DFT results

## Co<sub>3</sub>Hf in #63
r²SCAN results
net magnetization: 0.82 μB/atom
measured: Co3Hf (C15, Fd-3m): saturation moment per atom = 0.09 μB

## Ag<sub>12</sub>AlCd<sub>5</sub>MoSe<sub>12</sub>Sn<sub>5</sub>Te<sub>12</sub> in #5
r²SCAN+rVV10 results
theoretical density: 5.87 g/cm3
energy relative to the most stable decomposition products: 111 meV per atom
cohesive energy (E<sub>coh</sub>): 3.07 eV per atom

## Hf<sub>9</sub>N<sub>8</sub>Te<sub>8</sub> in #166
r²SCAN results
minimum plasma frequency over all directions: 0.73 eV
free-carrier plasma frequency along the direction where it is highest: 3.74 eV
intraband plasma frequency for a-axis polarisation: 3.74 eV
ħω_p,b: 3.74 eV
ω<sub>p</sub> (E ∥ c): 0.73 eV
rms electron velocity at the Fermi level: 6.09 10⁵ m/s

## Ca<sub>5</sub>Ge<sub>4</sub>O<sub>16</sub>Zn<sub>3</sub> in #2
r²SCAN results
calculated E<sub>g</sub>: 3.38 eV

## As<sub>4</sub>BeGa<sub>2</sub>Ge in #121, (102) surface plane
r²SCAN+rVV10 results
surface energy: 0.96 J/m²

## Ca<sub>6</sub>MgRh<sub>2</sub> in #71
r²SCAN+rVV10 results
modulus of rigidity: 17 GPa
tensile modulus: 43 GPa

## Ni2Pt7Zn7Ga2 in Cmmm
r²SCAN results
ΔH<sub>f</sub>: -0.56 eV per atom

## ErTaO4 in C2/c
r²SCAN results
theoretical density: 9.54 g/cm3
energy relative to the most stable decomposition products: -65 meV per atom

## VW4Ge in I4/mmm
r²SCAN results
ΔH<sub>f</sub>: -0.05 eV per atom

## AlRu<sub>6</sub>Si<sub>2</sub>Ti<sub>3</sub> in #70, (001) surface plane
r²SCAN results
electron work function: 4.48 eV

## BiP<sub>9</sub> in #11, (010) surface plane
r²SCAN results
ionization potential: 5.79 eV

## Cu<sub>2</sub>GeNi in #164
r²SCAN results
ΔH<sub>f</sub>: -0.04 eV per atom